Simulation summary

Q: What does r2SCAN give for O at an interstitial site in amorphous In-Ga-Zn oxide (In:Ga:Zn = 5:1:6 at. ratio) (at a site where it rests at charge 0 as a peroxide ion, with O bonded to Zn at 1.97 Å, Zn at 1.99 Å, and O bonded to In at 2.15 Å, In at 2.24 Å, Fermi level at the conduction band minimum, against ½O2) (remark: a learned potential made the glass; not checked against measurements, and a related check on crystals missed; a single hole may be bound too weakly; one site in one model)?
A: The charged-state formation energy (q = -1) is 0.71 eV.

Task: estimate the scalar-relativistic r2SCAN result for an isolated pair of neutral Mn and Zr atoms (lowest electronic state found, positive if the Zr end is positive).
Answer: dipole moment at a separation of 1.2 Å 1.46 D, dipole moment at a separation of 1.3 Å 1.56 D, dipole moment at a separation of 1.4 Å 1.57 D, dipole moment at a separation of 1.5 Å 1.55 D, dipole moment at a separation of 1.6 Å 1.59 D and dipole moment at a separation of 1.8 Å 1.12 D

Q: What does r2SCAN+rVV10 + harmonic transition-state theory on rescaled r2SCAN geometries and vibrations give for diffusion of interstitial C in scandium trialuminide (space group No. 221) (p(CH4) = p(H2) = 1 bar, assuming a dilute solution and no compound formation) (remark: not checked against measurements)?
A: The log10 permeability in atoms/(m·s) at 100 °C is -22.3, the log10 permeability in atoms/(m·s) at 400 °C is 0.3 and the log10 permeability in atoms/(m·s) at 800 °C is 11.0.

Q: What does r2SCAN + SOC + Boltzmann transport with a constant relaxation time give for diplatinum silicide (space group No. 139) (r2SCAN-optimized geometry) (remark: the same calculation in r2SCAN missed its lab check on Hall coefficients for a constant mean free path; the mean Hall coefficient's sign depends on the scattering that is assumed; so anisotropic that a polycrystal's value can lie far from the mean)?
A: The ordinary RH (B ∥ a, B → 0, 295 K) is -0.287 ×10⁻¹⁰ m³/C, the ordinary weak-field Hall coefficient at 295 K with the field along the c axis (negative for electron-like carriers) is 1.11 ×10⁻¹⁰ m³/C and the orientationally averaged weak-field ordinary Hall coefficient at 295 K is 0.181 ×10⁻¹⁰ m³/C.

Task: estimate the optB88-vdW//rev-vdW-DF2 result for the reaction Mo((CH3)3CN)2(N(CH3)2)2* → Mo((CH3)3CN)(N(CH3)2)2* + (CH3)3CN* on Mo(111) (remark: this method puts whole depositions too far uphill).
Answer: reaction energy with each species adsorbed separately -1.74 eV

Task: estimate the PBEsol + Boltzmann transport result for rough Cu(100) (fcc, 0.5 ML self-adatoms, random lattice sites) (averaged over 2 independent structures, in-plane cell area 102 Å²) (remark: the same calculation in r2SCAN missed its lab check).
Answer: fraction of drift momentum lost in surface scattering, 1 - p (0 if specular) 0.503 and thickness-normalised excess resistivity Δρ·d for one surface of a thick film 5.77 μΩ cm nm

Task: estimate the r2SCAN result for an In atom (bonded to 5 O; 3.80 Å from the defect) at an O vacancy holding one H (charge -1; as H on metal; the missing O was bonded to 2 In and 1 Ga; nearest metals In at 1.9 Å, Ga at 2.1 Å, In at 2.3 Å, Zn at 2.7 Å and Zn at 3.2 Å) in a-In–Ga–Zn–O with cation ratio In:Ga:Zn = 2:1:1 (remark: such values missed their lab check, which had only other elements; a learned potential made the glass; it may ionize in a larger cell; metals trap two of the electrons, and in HSE06 such forms are almost never as stable as charge +1).
Answer: nuclear quadrupole interaction constant C_Q(¹¹⁵In) -301 MHz and electric field gradient asymmetry parameter 0.85

Q: What does RPBE give for Al3Sc(111) / TaN(0001) (WC type, N-terminated) coincidence interface containing interstitial C (one impurity atom per 0.87 nm², near-coincidence match of 1:4 surface cells, in-plane rotation 0°, misfit accommodated by straining TaN -1.6% and -1.6%) (remark: the same calculation in r2SCAN missed its lab check; an idealized interface, with no sites tried inside the TaN; the conductor would break within itself first; the fracture surfaces are metastable)?
A: The change in Griffith work of interfacial separation per solute atom (Rice-Wang, negative if embrittling), solute on the TaN fracture surface is -0.13 eV.

Task: estimate the CCSD(T)//ωB97X-D3(BJ) result for the gas-phase dissociative electron attachment e⁻ + SnEt → Sn⁻ + C2H5 (remark: not checked against measurements).
Answer: 0 K thermochemical limit for the reaction 0.80 eV

Q: What does transition-state theory on rev-vdW-DF2//r2SCAN+rVV10 (no better than guessing on published processes) give for the initial uptake of triethylaluminium after the inhibitor (dimethylamino)trimethylsilane (100 Pa; a full layer wherever it stays) on bare W(110) versus amorphous Si3N4 with 4.3 NH2 and 4.3 NH per nm² (gas-phase precursor at a pressure of 10 Pa) (remark: this method missed its lab check on sticking probabilities; first steps on ideal surfaces, not a film's selectivity; one patch of a glass that a learned potential made; the limits are for a further step that takes 1 s or no time; the slab has a lower form; this approach missed its lab check on selectivity; uptake on W(110) is rough)?
A: The lower limit of the common logarithm of the W(110)-to-Si3N4 uptake-rate ratio at 250 °C is -8.3 and the upper limit of log10 of the uptake rate on W(110) over that on Si3N4 at 250 °C is -7.3.

Q: What does transition-state theory on optB88-vdW//r2SCAN+rVV10 give for the reaction [C2H3O2]* + MoO2Br2 → Br* + [C2H3O2]MoO2Br at a full inhibitor layer of acetic acid (bound by AcOH + NH2* → C2H3O2* + NH3; 4.3 per nm²), less one molecule per cell, on a-Si3N4 with 4.3 NH2/nm² and 4.3 NH/nm² (1.16 nm² slab cell, gas phase at 10 Pa) (remark: not checked against measurements; from a constrained structure, not a true saddle; its edge-sharing tetrahedra may be unusually reactive; one patch of a glass that a learned potential made; the slab has a lower form; with estimated vibrations)?
A: The log10 of the forward rate constant from the adsorbed state (s⁻¹) at 400 °C is -2.2.

Task: estimate the ωB97X-D3(BJ) result for the gas-phase oxidative addition of SiH2Cl2 to IrH(CO)3 to form IrH2(SiHCl2)(CO)3.
Answer: Si···H distance for the cleaved bond in the product 2.55 Å, product Mayer bond order for the broken silicon–hydrogen bond 0.12, product Ir-Si bond length (bond formed by the reaction) 2.37 Å, Ir–Si Mayer bond order in the product (new bond) 0.77, product Ir-H bond length (bond formed by the reaction) 1.62 Å and Ir–H Mayer bond order in the product (new bond) 0.74

Q: What does ωB97M-V//ωB97X-D3(BJ) give for gaseous CoCl(NH3) (name: amminechlorocobalt) (remark: not checked against measurements; a ground state's spin is unsure)?
A: The adiabatic electron affinity is 0.22 eV.

Task: estimate the r2SCAN+rVV10 result for pseudomorphic Pt on clean W-terminated WC(0001).
Answer: in-plane biaxial strain relative to the film's own bulk fcc (111) (positive = tensile) 4.7 %

Q: What does r2SCAN give for an O vacancy defect in beta-gallium oxide (O site with 3 Ga ligands, mean bond length 1.91 Å, net spin moment 0 μB when the charge is +2 and 1 μB when it is +1, metastable geometry at charge +2) (remark: one charge is never the lowest (negative U); this method missed its lab check)?
A: The (2+/1+) thermodynamic transition level above the valence band edge is 2.16 eV and the (2+/1+) thermodynamic transition level below the conduction band edge is 0.86 eV.

Task: estimate the ωB97M-V//ωB97X-D3(BJ) result for gaseous RuMeF⁺ (cation of: fluoro(methyl)ruthenium).
Answer: 2S+1 (ground state) 4